Within DFT-r2SCAN, BaAl2ZrO6 (I-42m) is found to have a mh* (harmonic average over directions) of 1.020 mₑ. GeBr2 (germanium dibromide) (P63mc) was studied in r2SCAN+rVV10, where its mh* (harmonic average over directions) equals 1.639 mₑ. the cesium scandium iodide Cs2ScI5 (P4/mmm) (uniaxially strained by -1.5% along [001]) was studied in LAK (remark: doubtful), where its mh* (harmonic average over directions) equals 0.896 mₑ. the indium aluminum antimonide InAl2Sb3 (Imm2) (under +2.25% shear between [010] and [100]) was studied in mBJ, where its mh* (harmonic average over directions) equals 0.197 mₑ. the beryllium mercury sulfide BeHg3S4 (P-43m) (pressure: 2 GPa) was studied in DFT-r2SCAN, where its mh* (harmonic average over directions) equals 0.857 mₑ and its median ħω of optical transitions equals 4.937 eV. Within DFT-PBEsol, AlAsIn4P4 (R3m) is found to have a mh* (harmonic average over directions) of 0.137 mₑ. Within optB86b-vdW, alpha-carbon tetrafluoride (C2/c) (pressure: 0.5 GPa) (remark: doubtful) is found to have a mh* (harmonic average over directions) of 8.357 mₑ. Hf2Zr2SSe7 (P3m1) was studied in r2SCAN+rVV10, where its mh* (harmonic average over directions) equals 0.289 mₑ.